With DFT-LDA, we obtain for bct Sn (space group I4/mmm) (-1.2% biaxial strain in the (110) plane) a mean density of states in a window of roughly ±0.2 eV centred on EF of 0.508 states/eV per atom, an average vF of 15.66 10⁵ m/s and a mean biaxial stress (tension positive) of -0.977 GPa.
Calculations on Co₆WAl (space group P4/mmm) with DFT-LDA yield a net magnetic moment μ of 0.08 Bohr magnetons per atom.
With r2SCAN+D3(BJ)-ATM, we obtain for CuAlTi2O6 (space group R3) (remark: without LO-TO splitting) an ω_max(Γ) of 733 1/cm.
With DFT-LDA, we obtain for Hf3Co3Ge2Si (space group P-62m) (remark: doubtful: it includes the strain energy of another functional's geometry) a formation enthalpy of -0.79 eV per atom.